ωB97M-V/C-PCM//B3LYP-D4 gives the aqueous cleavage of the Sn-O bond of Sn(OH)3-OGa(OH)2(H2O) (a cluster model of an oxide of In, Ga, Zn or Sn, such as IGZO or ITO) by OH⁻ (3 further explicit waters, etchant at 1 mol/L, hydrolysis) (remark: this method missed its lab check; the change with temperature is unreliable; the metal has fewer neighbors than in many solids, so may react far more easily than its film; the metal may hold too few waters; ωB97M-V's barriers on metals are below measured ones; forms with a further bridge, which can be much lower, were left out) a log10 of the reaction rate per bond in 1/s from the Eyring equation at 80 °C with 1 M etchant of 5.8.

LAK + Boltzmann transport gives hcp Ru(10-10) with 7.6 C atoms per nm², deposited at random and annealed (mean of 2 samples, cut with its top layer 0.78 Å above the next, 92 Å² surface cell) (remark: the same calculation in r2SCAN missed its lab check) a surface diffuseness 1 − p (0 = fully specular) of 0.775, a surface-scattering contribution to the resistivity–thickness product per surface, thick-film limit, averaged over current directions of 5.24 μΩ cm nm, a resistivity increase due to surface scattering times film thickness, per surface, for thick films carrying current along [1-210] of 6.90 μΩ cm nm and a resistivity increase due to surface scattering times film thickness, per surface, for thick films carrying current along [0001] of 3.59 μΩ cm nm.

r²SCAN-D4//PBE0-D3(BJ) predicts that the gas-phase reaction cyclo[C(CH2CH3)CH2CH2CH2CH2CH] → cyclo[C(CH2CH3)CH2CH2CH2CHCH] + H (remark: not checked against measurements) has a reaction enthalpy at 298 K of 319.6 kJ/mol.

B2GP-PLYP-D3(BJ)//ωB97X-D3(BJ) predicts that the gas-phase dissociative electron attachment e⁻ + i-C3F7OCH3 → CF3CF(O)CF3⁻ + CH3 (parent molecule: heptafluoroisopropyl methyl ether) (remark: not checked against measurements) has an E_th (thermochemical, 0 K) of -0.68 eV.

CCSD(T)//PBE0-D3(BJ) predicts that the gas-phase reaction Zn(N(CH3)2)(C2H5) → ZnH(C2H5) + CH3NCH2 (remark: not checked against measurements) has a reaction enthalpy at 298 K of 109.0 kJ/mol.

r²SCAN+rVV10 predicts that (Ga, Y)-codoped w-AlN with Ga on 8.33% and Y on 8.33% of cation sites (cell and ions relaxed to zero stress, one Al40Ga4Y4N48 SQS cell, single ferroelectric domain) (remark: not checked against measurements) has an elastic tensor component C11 of 352 GPa, an elastic tensor component C12 of 140 GPa, an elastic tensor component C13 of 114 GPa, an elastic tensor component C33 of 335 GPa and an elastic tensor component C44 of 102 GPa.

ωB97X-D3(BJ) gives MoI4 + N2O → MoOI4 + N2 (O transfer, gas phase) a new Mo–O bond length in the first product of 1.63 Å, a first-product Mayer bond order for the newly created Mo–O bond of 2.17 and a Hirshfeld charge of Mo in the first product of 0.60 e.

r²SCAN+rVV10 gives the reaction [C4H11O3Si]* + Mo(CO)6 → [C4H11O3Si]Mo(CO)5* + CO at a full inhibitor layer of butyltrihydroxysilane (bound by Si(nBu)(OH)3 + OH* → SiC4H11O3* + H2O; 3.6 per nm²), less one molecule per cell, on a-Al2O3 (7.2 OH/nm²) (1.11 nm² surface unit cell) (remark: not checked against measurements; one patch of a glass that a learned potential made; the reference layer relaxed to a lower form; the slab has a lower form) an energy of the transition state with respect to the separated reactants of 0.68 eV, an activation energy from the adsorbed state of 1.40 eV, an energy of the adsorbed products relative to the separated reactants of 0.16 eV and an E(separated products) − E(separated reactants) of 0.34 eV.